DFT results

We ran ωB97M-V/SMD//B3LYP-D4 on Ge(GeH3)3-H + H2O2 + HCl in water, oxidation at the Ge-H bond (cluster model of germanium) (3 further explicit waters, etchant at 1 mol/L, its parts already together, one-step oxidation) (remark: this method missed its lab check) and found that its reactant-complex free energy at 25 °C, referenced to the free reactants is 31.7 kJ/mol, its Gibbs energy of activation Δ‡G at 25 °C referenced to the separated reactants (Ge–O and H–O bond making, Ge–H and O–O bond breaking) is 123.1 kJ/mol and its relative Gibbs energy of the post-reaction complex (25 °C, separated reactants as zero) is -355.1 kJ/mol.
When Hf(NH)Cl2* → Hf(NH)Cl* + Cl* on Hf/N-terminated HfN(100) is calculated with optB88-vdW//rev-vdW-DF2 (remark: this method puts whole depositions too far uphill), the reaction energy with each species adsorbed separately is -0.09 eV.
We ran r²SCAN on a Ga atom (bonded to 4 O; 2.39 Å from the defect) at an O vacancy holding two H (charge +2; as one H on metal and a hydroxyl; the missing O was bonded to 3 Ga; nearest metals Ga at 1.7 Å, Ga at 2.1 Å, Ga at 2.9 Å, Ga at 3.3 Å and Ga at 3.4 Å) in amorphous Ga2O3 (remark: such values missed their lab check; a learned potential made the glass) and found that its ⁷¹Ga quadrupolar coupling constant C_Q is 32.1 MHz and its EFG tensor asymmetry is 0.11.
We ran harmonic transition-state theory on rev-vdW-DF2 on RuCl4* → RuCl3* + Cl* on Ru(0001) precovered with 7.9 NH/nm² (1.02 nm² of surface per periodic cell) (remark: this method missed its lab check on clean surfaces' barriers; no saddle, and the path may rise further; may be too fast, as any rise to the separated fragments isn't counted) and found that its decadic logarithm of the forward rate coefficient in s⁻¹ at 200 °C is 10.2, its decadic logarithm of the forward rate coefficient in s⁻¹ at 300 °C is 10.7, its decadic logarithm of the forward rate coefficient in s⁻¹ at 400 °C is 11.1 and its log10(s_r) at 300 °C, with s_r the reactive sticking coefficient without blocking by the layer is 0.0.
We ran ωB97M-V//ωB97X-D3(BJ) on the gas-phase conversion of BCl2OH to BCl(OH)2 via protonolysis by H2O with release of HCl and found that its reaction enthalpy ΔH_r (298 K) is -51.4 kJ/mol, its Gibbs free energy of reaction at 100 °C and 1 bar is -45.6 kJ/mol, its Gibbs free energy of reaction at 200 °C and 1 bar is -44.1 kJ/mol, its Gibbs free energy of reaction at 300 °C and 1 bar is -42.6 kJ/mol and its Gibbs free energy of reaction at 400 °C and 1 bar is -41.2 kJ/mol.
We ran transition-state theory on PBEsol on the isolated Ti adatom on Pt(111) at an A step (square microfacet) (remark: the same calculation in r2SCAN+rVV10 missed its lab check on barriers) and found that its rate constant k(25 °C) per path for descent of the step by hopping is 0.019 s⁻¹, its rate constant k(100 °C) per path for descent of the step by hopping is 14 s⁻¹, its rate constant k(250 °C) per path for descent of the step by hopping is 26000 s⁻¹ and its rate constant k(400 °C) per path for descent of the step by hopping is 1.7e+06 s⁻¹.
When Cu migration by the vacancy mechanism in OsAl (Pm-3m) (on Al's site, paired with a vacancy of Al) is calculated with PBEsol on r2SCAN geometries (remark: not checked against measurements; in the lowest pair an atom of Os has filled the Al vacancy and left its own site empty), the vacancy–solute binding energy, positive for attraction is 0.21 eV.
When an O atom (of a hydroxyl; neighbours Zn at 1.99 Å (which has 4 O), Zn at 2.04 Å (4 O), Zn at 2.10 Å (5 O); H at 0.966 Å; 0.97 Å from the defect) at interstitial H (charge +1; as a hydroxyl; nearest metals Zn at 2.3 Å, Zn at 2.4 Å, Zn at 2.4 Å, Zn at 2.5 Å and Zn at 2.9 Å) in amorphous InZnO_x (In/Zn = 1/5) (1 eV broadening, energy scale calibrated to ZnO's measured peak) is calculated with r2SCAN with a full core hole (remark: such values missed their lab check; a learned potential made the glass; includes a lasting rearrangement of the glass), the oxygen K-edge photoabsorption onset (defined by σ reaching 0.25 Mb) is 533.33 eV, the O K-edge absorption centroid position in the 528–548 eV window is 539.59 eV, the O K-edge NEXAFS peak position (1st of 5) is 535.5 eV, the photon energy of O K-edge absorption peak 2 of 5 is 538.5 eV, the O K-edge XAS peak energy E_peak (3rd of 5) is 540.1 eV and the photon energy of the 4th of 5 absorption maxima at the oxygen K edge is 542.9 eV.
We ran HSE06 on r2SCAN+rVV10 geometries on a freestanding Hf0.5Zr0.5O2 membrane with (101) faces and 8 cation layers, derived from the polar oIII polymorph (Pca2_1) (polar axis c, Hf and Zr in alternate planes, with 1 H2O taken up on each face and 1 × (H⁺ taken off on the positive face and H⁺ added on the negative face) per 37 Å² cell) (remark: not checked against measurements; the bare film is only metastable; sensitive to the arrangement of H) and found that its IP − IP_bare (each from the bulk valence band edge and averaged over both faces) is -0.23 eV.
We ran r2SCAN+rVV10 on an Al atom (bonded to C and 2 Cl, and to O of the surface) of intact adsorbed AlMeCl2 on Ir(111)-(2×2) with 0.25 ML of O in fcc sites (coverage 0.98 per nm²) (remark: at best metastable, as a reacted form is lower) and found that its Al-C bond distance is 1.93 Å, its minimum bond distance r_min(Al–Cl) is 2.13 Å, its maximum Al–Cl bond length is 2.30 Å, its Al–O bond length to the surface is 1.82 Å and its height h above the top non-H atom of the adsorbate-free slab is 1.8 Å.
We ran RPBE on r2SCAN geometries on Be_{i} diffusion in elemental tantalum (Im-3m, #229) (remark: not checked against measurements) and found that its dissolution energy of Be at the rate-limiting saddle point (reference: bulk beryllium) is 2.67 eV.
We ran HSE06 on Mg on Al's site next to N on O's site in alpha-Al2O3 (R-3c) (charge +3, spin 1/2, about C1 symmetry, nucleus: Mg with 5 O at 1.89 to 2.16 Å and 1 N at 2.11 Å, part of the defect, 2.11 Å from the atom with the most spin) and found that its magnesium-25 quadrupole coupling constant eQV_zz/h is -14.8 MHz, its asymmetry parameter of the electric-field-gradient (EFG) tensor is 0.77, its N↑ − N↓ in the atom's Voronoi cell is 0.006 electrons, its spin-up minus spin-down p occupation in the atom's PAW sphere is 0.001 electrons and its atomic d spin population ρ_d (PAW sphere) is 0.002 electrons.
When the recoil ejection of N from the surface of pristine Mo(100) after an uptake of 7.6 N atoms nm⁻² (kick along the outward normal to the N atom, which has 4 N-Mo bonds to the surface and lies 0.03 Å below the highest atom, 0.79 nm² cell at 0 K, one trajectory after a recoil of 7.563 eV) is calculated with r2SCAN molecular dynamics, the highest force resisting the escape of N from the surface is 4.61 eV/Å, the upward displacement of the N atom at maximum force is 1.24 Å, the polar ejection angle θ as the N clears the surface is 31 °, the in-plane E_k of the N recoil as it escapes the surface is 0.10 eV, the slab kinetic energy as the N atom clears the surface is 0.32 eV and the largest slab-atom displacement at the moment the ejected N comes clear is 0.22 Å.
We ran ωB97M-V//r2SCAN+rVV10 on the reaction Zr* + 4 F* + 3 H2O(g) → ZrF(OH)3(g) + 3 HF(g) at the added Zr atom (originally bonded to 6 F) on β-ZrF4(100) with one added ZrF4 unit (1.54 nm² cell) (remark: r2SCAN+rVV10 missed its lab check on which materials etch) and found that its overall reaction energy per atom removed is 3.63 eV.
We ran TASK on r2SCAN geometries on P42/mnm SnO2 containing 5.7×10²⁰ I atoms/cm³ in place of 1.04% of the O atoms (periodic array of neutral dopants, at the undoped r2SCAN lattice, site symmetry m, no spin-orbit coupling) (remark: the same calculation in HSE06 missed its lab check; another form is close in energy, and other methods may prefer it) and found that its free-carrier optical mass for light polarised along c (rigid-band host, equal electron concentration) is 0.317 m_0 and its m*_opt ⊥ c (undoped host, rigid bands, same n) is 0.383 m_0.
We ran r2SCAN on r2SCAN+rVV10 geometries on a surface Zr atom (bonded to 6 O, and to O of the adsorbate; 1.3 Å below the adsorbate-free surface's top heavy atom) beside the adsorbed product of the step O-Hf(NEtMe)3* + H2O → O-Hf(NEtMe)2(OH)* + HNEtMe (earlier: Hf(NEtMe)4 binds at O-H and loses NEtMe as HNEtMe) on hydroxyl-covered monoclinic ZrO2(-111) with a bridging OH density of 4.5 × 10¹⁴ cm⁻² (coverage 0.75 per nm²) (remark: the product may have lower forms) and found that its Zr Bader charge (ground state) is 2.68 e.
When H transfer from adsorbed SiHCl2 to the Ni/Si-terminated NiSi(010) surface (unit cell with b < a < c) to give SiCl2* and H* is calculated with harmonic transition-state theory on rev-vdW-DF2 (remark: this method missed its lab check on barriers), the decadic logarithm of the forward rate coefficient in s⁻¹ at 200 °C is 9.1, the decadic logarithm of the forward rate coefficient in s⁻¹ at 300 °C is 9.9, the decadic logarithm of the forward rate coefficient in s⁻¹ at 400 °C is 10.4 and the log10 of the reverse rate constant in s⁻¹ at 300 °C, per site at unit coverages is 4.3.
When W_{i} in monoclinic hafnium(IV) oxide (net spin 1 μB at charge +3 and 0 μB at charge +2) is calculated with HSE06 (remark: the host also self-traps holes; such barriers missed their lab check, and real ones can be far lower), the ΔE_b for h⁺ capture (Marcus), initial charge state +2 is 1.56 eV.
We ran r2SCAN+rVV10 on a neutral P atom on N's site in H-covered AlN(000-1) surface (H on three top atoms in four, 1.00 nm² cell) (remark: includes a rearrangement of the surface) and found that its Bader charge of the P atom (in the top atomic layer (a covered site)) is -1.10 e, its Bader charge of the P atom (in the top atomic layer (a threefold site)) is -2.25 e, its q(P) from Bader partitioning, layer 3 is -2.35 e and its Bader charge of the P atom in the fifth atomic layer is -2.35 e.
When one HF molecule in borosilicate glass with four B to 15 Si (modelled as Si30B8O72) (at one cell's bottleneck, in a ring of 8 Si and 8 O atoms, centred 2.22 Å from the nearest atom of the undisturbed glass, closest contact H to O 1.70 Å) is calculated with PBE0-D3(BJ) on r2SCAN+rVV10 geometries (remark: not checked against measurements; the glass is a bond-switching model), the permeation barrier (highest point on the lowest-barrier path through the glass, relative to the free gas) is 0.10 eV and the diffusion barrier (highest point on the lowest-barrier path through the glass, relative to the lowest-energy site) is 0.58 eV.
We ran RPBE on a 6-atom W cluster on bare NiAl(110) (lowest form found, unreacted with the surface) (remark: the same calculation in r2SCAN+rVV10 missed its lab check; a larger cell may hold a lower, longer shape) and found that its E_b = [n E_adatom/slab − E_cluster/slab − (n − 1) E_slab]/n is 1.91 eV, its energy per atom relative to the bulk metal is 2.01 eV, its mean adsorption energy per atom relative to free atoms (positive = exothermic) is 5.64 eV, its fragmentation energy into adsorbed clusters of 4 and 2 atoms is 2.45 eV and its fragmentation energy into adsorbed clusters of 3 and 3 atoms is 2.25 eV.
When an O atom (of a hydroxyl; neighbours Ga at 1.87 Å (which has 4 O), Ga at 1.90 Å (4 O); H at 1.000 Å; 1.0 Å from the defect) at interstitial H (charge +1; as a hydroxyl; nearest metals Ga at 2.5 Å, Ga at 2.5 Å, Zn at 2.6 Å, In at 2.9 Å and In at 3.2 Å) in low-density non-crystalline InGaZnO4 (mass density 4.75 g/cm³) (1 eV broadening, energy scale calibrated to ZnO's measured peak) is calculated with r2SCAN with half a core hole (remark: such values missed their lab check; a learned potential made the glass; the structure isn't a minimum in HSE06), the oxygen K-edge photoabsorption onset (defined by σ reaching 0.25 Mb) is 535.02 eV, the O K-edge absorption centroid position in the 528–548 eV window is 540.66 eV, the O K-edge NEXAFS peak position (1st of 2) is 539.4 eV and the photon energy of O K-edge absorption peak 2 of 2 is 541.1 eV.
When the aqueous cleavage of the Si-O bond of SiF3-OSiH3 (a cluster model of SiO2) by F⁻ (2 further explicit waters, etchant at 1 mol/L, associative path) is calculated with r2SCAN-D4/SMD//B3LYP-D4 (remark: this method missed its lab check), the relative Gibbs energy of the post-reaction complex (25 °C, separated reactants as zero) is -39.7 kJ/mol.
When a free-standing 2.03 nm diameter [100] nanowire of TiSi2 (Fddd) (with a the shortest axis and c the longest, 111 atoms per repeat, as Ti37Si74, 300 K, current along the wire) is calculated with RPBE on rescaled r2SCAN geometries (remark: not checked against measurements), the conductance in the ballistic limit is 20.3 G₀, the ballistic Landauer conductance per cross-sectional area G/A is 0.474 ×10¹⁵ S/m², the (G_bal/A)/(G_bal/A)_bulk is 0.717 and the electrical conductivity normalized to the bulk value for the same constant relaxation time is 0.396.